According to r²SCAN, Pd$_{6}$Cu$_{5}$Ag (Cmmm, no. 65) has an average volume of palladium atoms by Bader partitioning of 15.7 Å^3, an average volume of copper atoms by Bader partitioning of 11.2 Å^3 and an average volume of silver atoms by Bader partitioning of 14.9 Å^3.